Calculated properties

Q: What does GFN1-xTB (tight binding) give for In3Ga4P7 in R3m (-4.5% biaxial strain in the (0001) plane)?
A: The volume is 22.4 Å³/atom.